DFT results

orthorhombic Ti3SeS in No. 63
functional: PET-OMat-S (machine-learned potential)
bulk modulus: 47 GPa

orthorhombic NiPtCo in No. 44
functional: PET-OMat-S (machine-learned potential)
remark: without LO-TO splitting
top zone-centre optical mode: 220 cm^-1

tetragonal ZnSr2Te2F2 in No. 115, +3.6% (100) biaxial strain
functional: DFT (PBEsol)
elastic strain energy: 17.80 meV/atom
average in-plane normal stress (+ tensile, − compressive): 3.234 GPa

cubic ordered Ge2.5Si0.5N4 in No. 216, -0.75% (111) biaxial strain
functional: HSE12s
calculated direct band gap: 3.470 eV